First-principles data

An O atom (neighbours Ga at 1.84 Å (which has 5 O), Ga at 2.09 Å (4 O), Ga at 2.21 Å (6 O), In at 2.27 Å (5 O); 2.27 Å from the defect) at an O vacancy (charge +1; the missing O was bonded to 3 Ga; nearest metals Ga at 1.8 Å, Ga at 2.0 Å, Ga at 2.2 Å, Ga at 3.1 Å and Zn at 3.1 Å) in amorphous multicomponent oxide with In, Ga and Zn cations in a mole ratio of 1:4:1 was studied in LAK on r2SCAN geometries (remark: not checked against measurements; a learned potential made the glass; it may ionize in a larger cell; this form is never the stable one in HSE06), where its isotropic ¹⁷O hyperfine coupling equals -100 MHz, its principal ¹⁷O hyperfine value (smallest in size) equals -88.0 MHz, its principal ¹⁷O hyperfine value (middle in size) equals -88.0 MHz and its principal ¹⁷O hyperfine value (largest in size) equals -125 MHz.
Within DFT (r2SCAN), an O atom (neighbours Ga at 1.83 Å (which has 3 O), Zn at 1.97 Å (4 O), Zn at 2.01 Å (4 O), Zn at 2.22 Å (4 O); 3.1 Å from the defect) at an O vacancy (charge +1; the missing O was bonded to 1 Ga and 3 Zn; nearest metals Zn at 1.8 Å, Ga at 1.8 Å, Zn at 2.4 Å, Zn at 2.7 Å and Zn at 3.3 Å) in amorphous multicomponent oxide with In, Ga and Zn cations in a mole ratio of 1:3:6 (remark: not checked against measurements; a learned potential made the glass; this form is never the stable one in HSE06) is found to have an isotropic ¹⁷O hyperfine coupling of -30.5 MHz, a principal ¹⁷O hyperfine value (smallest in size) of -18.2 MHz, a principal ¹⁷O hyperfine value (middle in size) of -18.3 MHz and a principal ¹⁷O hyperfine value (largest in size) of -55.0 MHz.